[LDA] ordered Zn0.5Hg0.5Te [R3m], (0001) biaxial strain, ε = -1%: E_strain = 1.703 meV/atom, mean in-plane stress (negative in compression) = -0.903 GPa